Within HSE06 hybrid DFT, Cs₂Cd₂SPo₂ (space group #12) (+2% [001] uniaxial strain) is found to have a lattice constant a of 15.05 Å, a lattice constant b of 4.767 Å, a cell length c of 9.390 Å, a crystal density of 5.494 g/cm3, a mean NN distance of 2.907 Å and a shortest center-to-vertex distance in the Cs coordination polyhedron of 3.452 Å. Within r²SCAN+D4+SOC, Sr₄AsP₁₁ (space group #1) is found to have a cell volume per atom of 23 A^3/atom. Within HSE06 hybrid DFT, ZnNi2AuN (space group P4/mmm) (on the lattice of MgNi2AuN) is found to have a mean density of states in a window of roughly ±0.2 eV centred on EF of 0.225 states/eV per atom, a near-EF spin polarization of -33.13 % and a largest single-site spin moment (m_max) of 0.473 μ_B. Within DFT (PBEsol), Zr2P2O (space group C2/m) (remark: without LO-TO splitting) is found to have an ω_max(Γ) of 600 cm⁻¹. LaCu2Al (space group P63/mmc) was studied in DFT (PBEsol) (remark: without LO-TO splitting), where its ω_max(Γ) equals 327 cm⁻¹. BaCu4As2 (space group Cmmm) (+2.4% biaxial strain in the (100) plane) was studied in PET-OMAD-S (machine-learned potential), where its lowest q = 0 optical phonon frequency ν_opt (minus sign if imaginary) equals 11.35 cm⁻¹. MnAlSi (space group I4/mmm) was studied in PET-OMat-S (machine-learned potential), where its bulk elastic modulus equals 127 GPa. Ga₄TeSeS₂ (space group #8) (biaxially strained by +2% in the (100) plane) was studied in HSEsol, where its theoretical minimum vertical band gap equals 1.190 eV. Within r2SCAN meta-GGA, CdHgZn₂Te₄ (cadmium mercury zinc telluride) (space group #160) (remark: doubtful) is found to have a lattice thermal conductivity parallel to c (300 K) of 1.079 W m-1 K-1. Within DFT (PBEsol), LuInGa (space group P-6m2) is found to have an enthalpy of formation of -0.4 eV atom⁻¹. BaCoSiO6 (space group P312) was studied in PBEsol+SOC (remark: not the ground state), where its largest single-site spin moment (m_max) equals 1.409 μ_B and its maximum absolute local orbital moment equals 0.013 μ_B. BiGa₃S₂Te₄ (space group #160) was studied in r²SCAN+D3(BJ), where its crystal density equals 6.311 g/cm3, its mean NN distance equals 2.706 Å, its lattice constant a equals 3.944 Å and its average distance from the Ga site to its first coordination shell equals 2.753 Å.